Ta5N6 [P6_3/mcm, no. 193], Si substituting for Ta (SiTa), lowest-energy inequivalent site by optB86b-vdW on r²SCAN geometries (remark: not checked against measurements) → defect formation energy of dissolved Si, chemical potentials fixed by bulk Si and bulk Ta 1.93 eV
one H atom on free-standing monolayer h-BN with a four-atom hole (one N and its three neighbours) whose 6 rim atoms each carry one H by HSE06-D3(BJ) on r²SCAN+rVV10 geometries (remark: r2SCAN+rVV10 missed the one such barrier measured; changing places with one of the sheet's atoms may be far easier; partly strain, at r2SCAN+rVV10's lattice constant) → barrier to cross the sheet from the site where it first adsorbs 0.18 eV, ΔE from the free atom to the saddle point for through-sheet diffusion 0.15 eV, saddle-point energy for passage through the sheet, referenced to ½ H2 2.41 eV, energy at the transition state for passing through, with respect to adsorption on the pristine sheet 0.17 eV
second TS of H3PO4-promoted hydrolytic Ge–Si bond scission in aqueous GeH(OH)2-SiH3 (a molecular model of SiGe), 3 further explicit waters, etchant at 1 mol/L, direct path with no adduct; at this point: 2 H transfers by B3LYP-D4/C-PCM → r(Ge–Si_leaving) 5.005 Å, absolute value of the imaginary frequency 1078 1/cm
Al/Ir(100), single adatom at a close-packed step by r²SCAN+rVV10 (remark: this method missed its lab check on metal adatoms) → adsorption energy of the adatom attached to the step from the lower terrace, free-atom reference (negative = bound) -6.275 eV
the transition state of the gas-phase protolysis Sn(CH3)4 + CH3CH2OH → Sn(CH3CH2O)(CH3)3 + CH4, singlet path by ωB97X-D3(BJ) → H-C distance (forming bond) 1.46 Å, Mayer's bond order for the nascent hydrogen-carbon bond 0.45
O-deficient site (V_O) with added H close to the a-ZrO2/a-Al2O3 interface, within non-crystalline ZrO2, 0.6 Å from interface no. 1 by r2SCAN (remark: one site in one model; the glass itself may hold the carrier; a nearby site is lower; a lower state of another sort isn't counted; the same calculation in HSE06 missed its lab check) → trap energy E_T − E_V for the +1/0 transition, with respect to the a-ZrO2 valence band 3.70 eV
crystalline ZnSe (F-43m) containing 6.25 N_Se impurities per hundred Se sites (1.4×10²¹ cm⁻³), periodically repeated neutral dopants, lattice constants fixed at the undoped r2SCAN values, no SOC by HSE06 on r²SCAN geometries (remark: this method missed its lab check) → theoretical band gap change of the undoped host at the same hole concentration in a jellium background 0.000 eV, optical band gap widening (undoped host, same hole concentration, jellium background) 0.448 eV, hole optical mass in the jellium-doped pure host at equal carrier density 0.691 m_0, unscreened plasma energy of the undoped host at the same hole concentration with a jellium background 1.66 eV
amorphous InGaZnO4, Zn atom (bonded to 4 O; 3.23 Å from the defect) at an O vacancy with one H 2.2 Å away (charge -1; as H on metal; the missing O was bonded to 1 Ga and 2 Zn; the metals nearest to the vacant site are Zn at 1.6 Å, Ga at 1.7 Å, Zn at 1.7 Å, Zn at 2.7 Å and Zn at 3.3 Å) by LAK on r²SCAN geometries (remark: such values missed their lab check; a learned potential made the glass; it may ionize in a larger cell; metals trap two of the electrons, and in HSE06 such forms are almost never as stable as charge +1; the sign means little, as η is near 1) → nuclear quadrupole coupling constant C_Q of ⁶⁷Zn -29.9 MHz
the reaction Ti(CH3)Cl3* → Ti(CH3)Cl2* + Cl* on Si-terminated C54-TiSi2(111) precovered with 8.8 Si per nm², 1.36 nm² cell by optB88-vdW//rev-vdW-DF2 (remark: the same calculation in rev-vdW-DF2 missed its lab check on clean surfaces' barriers) → intrinsic activation energy of the surface step, from the adsorbed reactant 0.43 eV, transition-state energy referenced to the vapor-phase reactant -0.18 eV, ΔE_a,app (covered − clean), with gas-phase reference states 0.16 eV
an intermediate of the gas-phase ligand exchange Zr(N(CH3)2)4 + AlH3 → ZrH(N(CH3)2)3 + AlH2(N(CH3)2), singlet, with both the old and the new bonds by PW6B95-D3(BJ)//ωB97X-D3(BJ) (remark: not checked against measurements) → ΔH(298 K) relative to separated reactants -173.2 kJ/mol
amorphous gallium-zinc oxide (1:1 Ga:Zn), O atom (bonded to 1 Ga and 2 Zn; 2.73 Å from the defect) at an O vacancy (charge 0; the missing O was bonded to 2 Ga and 1 Zn; nearest metals Ga at 1.4 Å, Zn at 1.8 Å, Ga at 2.0 Å, Zn at 3.1 Å and Zn at 3.2 Å) by r2SCAN (remark: not checked against measurements; a learned potential made the glass; with the core hole its sign may differ) → initial-state chemical shift of the O 1s binding energy from its mean in the defect-free film -0.37 eV, initial-state contribution to the O 1s binding energy shift, referenced to the same atom with no defect present 0.19 eV
NH3* → NH2* + H* on acac-precovered Ru(10-15) (1.8 acac/nm²), 1.69 nm² cell, acac: acetylacetonate by optB88-vdW//rev-vdW-DF2 (remark: not checked against measurements) → ΔE_r (each adsorbed species calculated separately) -0.24 eV